Computed values

LDA gives GeO6Si2 (C222) (remark: doubtful: the cell and its end members may not have kept one structure) a ΔE_mix vs. P6222 SiO2 and P6222 GeO2 of 2.734 meV per atom.